Computed values

| compound | method | remark | result |
|---|---|---|---|
| Im-3m Nb(110) on Pmmn CrSBr(001) | r²SCAN+rVV10 with HSE06 band edges | this method failed a lab check: a barrier's change between two metals on one substrate | n-type Schottky barrier 0.37 eV; p-type Schottky barrier 1.36 eV |
| amorphous Sc$_2$Ti$_2$O$_7$/MoS$_2$ monolayer | r²SCAN with hybrid band edges | a learned potential made the glass; this method failed its lab check | CBO (Sc$_2$Ti$_2$O$_7$ relative to MoS$_2$) 1.314 eV; VBO (hole barrier) 1.682 eV |
| L12 HfIr$_3$(111) on top of hexagonal InGaO$_3$(0001) | r²SCAN+rVV10 with HSE06 band edges | this method failed a lab check: a barrier's change between two metals on one substrate | n-type Schottky barrier 0.70 eV; p-type Schottky barrier 2.59 eV |
| ZrSi$_2$/Si(110), with Bi segregated at the interface | r²SCAN with HSE06 band edges | this method failed its lab check | n-type Schottky barrier 0.36 eV; p-type Schottky barrier 0.75 eV |